Computed values

With PBEsol, we obtain for Ca$_2$CdO$_2$I$_2$ (space group C2/m, monoclinic) a 193 nm extinction coefficient of 2.053. With LDA, we obtain for Ta$_2$Ir (space group I4/mmm, tetragonal) (+1% strain applied along the [001] axis) an average DOS within approximately ±0.2 eV of the Fermi level of 0.934 states/eV per atom and a mean Fermi speed of 3.838 10⁵ m/s. Calculations on V$_3$Cr$_2$Al (space group P4/mmm, tetragonal) with SOGGA yield an average DOS within approximately ±0.2 eV of the Fermi level of 0.788 states/eV per atom. With TASK, we obtain for MgAl2Se2S2 (space group P-4) a hole eff. mass (directional harmonic avg.) of 1.423 m0.